GaMn4Ta [#216] by r2SCAN => density of states within about 0.4 eV of the Fermi energy 0.891 states/eV per atom, DOS spin polarization near E_F 45.13 %, largest single-site spin moment (m_max) 1.258 μ_B
AgIn2MnSe4 [#121] by v2-sregTM => density of states within about 0.4 eV of the Fermi energy 0.311 states/eV per atom, DOS spin polarization near E_F -48.99 %, largest single-site spin moment (m_max) 4.034 μ_B
AuIrNb5V [#25] by LDA => density of states within about 0.4 eV of the Fermi energy 1.007 states/eV per atom
BaGe2Mn2 [#139], point defect Y_Ba, 1 out of 5 by r2SCAN (remark: doubtful: it relaxed to a cell whose proportions differ from the given one's by over 8%) => density of states within about 0.4 eV of the Fermi energy 0.354 states/eV per atom, DOS spin polarization near E_F 6.01 %, total spin magnetic moment of the cell 40.63 μ_B, largest single-site spin moment (m_max) 4.165 μ_B
Ga12Al6O2N13As3 [Cm], close pair by HSE06 => density of states within about 0.4 eV of the Fermi energy 0.059 states/eV per atom
Ti5Ta5W2 [C2/m], Sc substituting for Ta (site 1 of 3), 1 in 15 by PBEsol => density of states within about 0.4 eV of the Fermi energy 1.374 states/eV per atom
Hf5NbRu6 [#71], neutral point defect V_Hf (site 2 of 3), 24-site supercell by r2SCAN => density of states within about 0.4 eV of the Fermi energy 0.265 states/eV per atom
HfTi3Cr3N7 [I4mm], O substituting for N (site 6 of 7), 14.3% O by MGGAC (remark: not the ground state) => density of states within about 0.4 eV of the Fermi energy 0.360 states/eV per atom, DOS spin polarization near E_F 10.48 %, total spin magnetic moment of the cell 8.579 μ_B, largest single-site spin moment (m_max) 3.335 μ_B
Au5In3 [Cmcm] by MS1 => density of states within about 0.4 eV of the Fermi energy 0.309 states/eV per atom
Mg3Zr [#123], neutral point defect Mg_i, 32-site supercell by PBEsol => density of states within about 0.4 eV of the Fermi energy 0.572 states/eV per atom
CaCo3O12V4 [#204] by AM05 => density of states within about 0.4 eV of the Fermi energy 0.929 states/eV per atom, DOS spin polarization near E_F -35.72 %, largest single-site spin moment (m_max) 1.605 μ_B
A15 IrV3 by vdW-DF => density of states within about 0.4 eV of the Fermi energy 0.913 states/eV per atom
Y3PtAg2 [P4/mmm] by LDA => density of states within about 0.4 eV of the Fermi energy 0.738 states/eV per atom
Ca5F2N4Ta [#38], neutral point defect V_N (4-fold site), 36-site supercell by PBEsol (remark: doubtful: the cell isn't fully relaxed) => density of states within about 0.4 eV of the Fermi energy 0.225 states/eV per atom
BrCl4Cs2IIr [#107] by PBEsol => density of states within about 0.4 eV of the Fermi energy 0.729 states/eV per atom, DOS spin polarization near E_F -22.45 %, largest single-site spin moment (m_max) 0.519 μ_B, mixing energy relative to Cs2IrCl4Br2 and Cs2IrCl4I2 in the I4/mmm structure 2.849 meV atom⁻¹
T2-B2SiTa5 by r2SCAN+rVV10+SOC => density of states within about 0.4 eV of the Fermi energy 0.315 states/eV per atom
In3Pd2 [#164] by SG4 => density of states within about 0.4 eV of the Fermi energy 0.268 states/eV per atom
As3SSn4 [#65], neutral point defect V_As (site 2 of 2), 32-site supercell by PBEsol => density of states within about 0.4 eV of the Fermi energy 0.401 states/eV per atom
La3Ir7Pt2 [C2/m], Hf substituting for La (16-fold site), 1 in 9 by PBEsol => density of states within about 0.4 eV of the Fermi energy 0.784 states/eV per atom
L10 NiFe [P4/mmm], Ir substituting for Fe, 1 in 16 by BEEF-vdW => density of states within about 0.4 eV of the Fermi energy 0.771 states/eV per atom, DOS spin polarization near E_F -32.92 %, total spin magnetic moment of the cell 49.52 μ_B, largest single-site spin moment (m_max) 2.673 μ_B
α-C2SiTi3 by rev-vdW-DF2 => density of states within about 0.4 eV of the Fermi energy 0.311 states/eV per atom
NbAu [Cmme], V substituting for Nb, 1 in 16 by PBEsol => density of states within about 0.4 eV of the Fermi energy 0.625 states/eV per atom
Mg2YCu9 [R-3m], Au substituting for Cu (site 1 of 3), 11.1% Au by LAK => density of states within about 0.4 eV of the Fermi energy 0.421 states/eV per atom
L12 Rh3Ti, point defect Re_Ti, 1 out of 8 by vdW-DF-C09 => density of states within about 0.4 eV of the Fermi energy 0.776 states/eV per atom